Computed values

| compound | system | theory | remark | initial-state O 1s core-level shift (CLS) from the mean O binding energy in the defect-free film [eV] | initial-state O 1s core-level binding energy shift relative to the same atom in the defect-free structure [eV] |
|---|---|---|---|---|---|
| amorphous InGaZnO4 of low density (5.53 g/cm³) | O atom (bonded to 3 Ga; 2.66 Å from the defect) at an O vacancy holding one H (charge +1; as H on metal; the missing O was bonded to 1 Ga and 3 Zn; nearest metals Ga at 1.9 Å, Zn at 2.1 Å, Zn at 2.7 Å, Zn at 3.3 Å and Zn at 3.4 Å) | DFT (r2SCAN) | not checked against measurements; a learned potential made the glass; without the cell's charged background, about 0.2 eV higher per unit of positive charge; with the core hole its sign may differ | 0.06 | 0.17 |